Calculated properties

DFT (r2SCAN) gives the P-decorated Σ9 (221)[1$\bar{1}$0] symmetric tilt grain boundary in fcc Rh (1.15 solute atoms per nm²) (remark: this method missed its lab check) a segregation energy from its most stable site in bulk Rh (negative if bound) (most stable site) of -1.75 eV.